Computed values

N₂Nb₃ in R3̄c by HSE → density 8.35 g/cm³, decomposition energy (negative if stable) 35 meV atom⁻¹
L21 InPd₂Sc by r²SCAN → density 8.88 g/cm³, decomposition energy (negative if stable) -49 meV atom⁻¹, cohesive energy 4.53 eV/atom, electronic DOS g(EF) 0.48 per eV per atom
CuSi₂Y in C2/m by r²SCAN → density 5.14 g/cm³, decomposition energy (negative if stable) 50 meV atom⁻¹, cohesive energy 4.95 eV/atom, electronic DOS g(EF) 0.14 per eV per atom
Hf3Pd4Si4 in Immm by r²SCAN → density 10.22 g/cm³, decomposition energy (negative if stable) 41 meV atom⁻¹, cohesive energy 5.78 eV/atom, electronic DOS g(EF) 0.18 per eV per atom